{"compound": "KLiZnS2", "space_group": "I-4m2", "method": "GGA-PBEsol", "elastic constant C33 [GPa]": 54.02, "elastic constant C44 [GPa]": 9.76, "VRH Poisson's ratio": 0.270, "longitudinal wave velocity of the polycrystalline aggregate [km s⁻¹]": 4.446, "polycrystalline transverse sound velocity [km s⁻¹]": 2.497, "θ_D^el [K]": 304.9}
{"compound": "C3H5NO2", "space_group": "P-1", "method": "r2SCAN+D3(BJ)", "remark": "without LO-TO splitting", "highest optical phonon frequency at Γ [cm⁻¹]": 3323}